Calculated properties

At the transition-state theory on optB88-vdW//r²SCAN+rVV10 level, the reaction MoOCl3* + H2 → MoHCl3(OH)* (with further changes of bonds) on a-HfO<sub>2</sub> (6.7 OH/nm²) after dissociative adsorption of MoOCl<sub>4</sub> into MoOCl<sub>3</sub>* and Cl* (1.19 nm² cell, gas at 10 Pa) (remark: not checked against measurements; one patch of a glass that a learned potential made; other bonds change too; the precursor's own reaction is doubtful; the reference surface relaxed to a lower form; with estimated vibrations) shows a log10 of the rate constant of the reaction from the adsorbed state in s⁻¹ (250 °C) of -8.3.
At the LC-ωPBE-D3(BJ)/SMD//B3LYP-D4 with no outer waters level, the reaction of [Zn(NH<sub>3</sub>)<sub>5</sub>]²⁺ with NH<sub>3</sub> in water to give [Zn(NH<sub>3</sub>)<sub>6</sub>]²⁺ (remark: the same calculation in ωB97M-V/SMD missed its lab check; the method's mean absolute error on like measurements is 8.8 log units) shows a log10 of the binding constant at 25 °C of -1.9.